When a Zn atom (bonded to 4 O; 3.07 Å from the defect) at an O vacancy holding two H (charge 0; as two H on metals; the missing O was bonded to 2 Ga and 1 Zn; nearest metals Ga at 1.7 Å, Ga at 1.9 Å, Zn at 2.0 Å, Zn at 3.8 Å and In at 3.9 Å) in amorphous InGaZnO$_{4}$ is calculated with LAK on r²SCAN geometries (remark: such values missed their lab check; a learned potential made the glass; the sign means little, as η is near 1), the C_Q (e²qQ/h) of ⁶⁷Zn is -25.0 MHz.